Calculated properties

the aqueous cleavage of the Si-P bond of SiF3-PH2 (a cluster model of phosphorus-doped silicon) by F⁻ (3 further explicit waters, etchant at 1 mol/L, associative path) was studied in LC-ωPBE-D3(BJ)/SMD//B3LYP-D4 (remark: this method missed its lab check; the change with temperature is unreliable), where its log10 of the reaction rate per bond in 1/s from the Eyring equation at 80 °C with 1 M etchant equals 4.8.